Calculated properties

Formula & Space group & System & Functional & Electron effective mass [m_e] \\
\hline
KS₂Y & R3̄m & - & DFT (r2SCAN) & 0.59 \\
Hg3ZrSe2Cl6 & P21/c & - & DFT (r2SCAN) & 1.13 \\
Cr₂CsNS₂ & Pmm2 & - & r2SCAN+rVV10 & 1.30 \\
AsSbSiZn & Cc & - & DFT (r2SCAN) & 0.22 \\
AlSbSeZn & R3m & - & DFT (r2SCAN) & 0.15 \\
Fe₂LaN₃Sr & C2 & - & DFT (r2SCAN) & 4.56 \\
Ga₂LiO₆Sb & R3 & - & DFT-PBE & 0.31 \\
SnGeI4 & P2/m & - & DFT (r2SCAN) & 0.36 \\
BaO₄SrTi & I4mm & - & DFT (r2SCAN) & 0.71 \\
BiCrS₃ & R3c & - & r2SCAN+rVV10 & 0.88 \\
CrLiS₂ & R3m & - & DFT (r2SCAN) & 1.31 \\
Br₂Ga₃SbSe₂ & Imm2 & - & DFT (r2SCAN) & 0.37 \\
ordered WSe₁.₅S₀.₅ & P6̄m2 & - & DFT (r2SCAN) & 0.83 \\
orthorhombic magnesium silicon nitride & Pna2₁ & carriers: electrons & HSE06 with spin-orbit coupling where it matters & 0.37 \\
Ba2BiI & R-3m & - & r2SCAN+rVV10 & 0.39 \\
HgO₆Sr₂W & C2/m & - & DFT (r2SCAN) & 0.44 \\
CrLiSeTe & R3m & - & r2SCAN+rVV10 & 1.31 \\
BaCuTe₃Y & Cmcm & - & DFT (r2SCAN) & 0.52 \\
antimony(III) telluride (Sb₂Te₃) & P3̄m1 & - & DFT (r2SCAN) & 0.15 \\
BaCdGeS₄ & I4̄ & - & DFT (r2SCAN) & 0.55 \\
MnGeAs2 & I-42d & - & DFT (r2SCAN) & 0.75 \\
AuK₃O₄S & P4̄3m & - & r2SCAN+rVV10, without spin-orbit coupling & 0.80 \\
SSe₂Zr & P2₁/m & carriers: electrons & HSE06 with spin-orbit coupling where it matters & 0.27 \\
AsCa₂Cl₅Ge & P3m1 & - & r2SCAN+rVV10 & 0.14 \\